| crystal | symmetry | case | method | isotropic average of the lattice thermal conductivity κl at 300 K from MLP-based BTE calculations [W/(m K)] | largest principal value of the lattice thermal conductivity tensor at 300 K (machine learning interatomic potential, phonon BTE) [W/(m K)] | lattice contribution to the thermal conductivity at 300 K, minimized over direction (Boltzmann equation, ML interatomic potential) [W/(m K)] | anisotropy factor κ_lat(max)/κ_lat(min) at T = 300 K from the BTE with MLIP force constants | directionally averaged lattice thermal conductivity κL of the isotopically pure crystal at 300 K from the phonon BTE with an ML potential [W/(m K)] | MLIP-predicted mean relative line width of the phonon modes at 300 K from the Peierls-Boltzmann equation [%] |
|---|---|---|---|---|---|---|---|---|---|
| Lu5Y5Ni8Au2Sn2Bi6Sb2 | I-4, no. 82 | temperature: 300 | Boltzmann equation in PET-MAD, on a structure that the potential relaxed and DFT didn't | 1.81 | 1.95 | 1.73 | 1.13 | 1.81 | 1.20 |
| copper tungstate | P-1, no. 2 | temperature: 300 | Boltzmann equation in PET-OMat, on a structure that the potential relaxed and DFT didn't | 6.63 | 10.04 | 2.76 | 3.64 | 6.68 | 1.61 |